According to r²SCAN+rVV10, the reaction F* + Hf(MeCp)2Me(OMe) → OMe* + Hf(MeCp)2MeF (Hf(MeCp)2Me(OMe) = methoxo(methyl)bis(methylcyclopentadienyl)hafnium) on F-terminated amorphous HfO2 (6.7 F nm⁻²) (cell footprint 1.19 nm²) (remark: one patch of a glass that a learned potential made; the saddle may be that of another motion; the slab has a lower form) has a d_TS(Hf–F) of the bond formed in the reaction of 2.04 Å, a d_TS(O–Hf) of the bond formed in the reaction of 2.01 Å, a d_TS(Hf–O) of the bond cleaved in the reaction of 3.19 Å, a d_TS(F–Hf) of the bond cleaved in the reaction of 2.10 Å, a lower bound on the saddle-point imaginary frequency of 27 cm-1 and a ZPE correction to E_TS (reference: separated reactants) of 0.08 eV.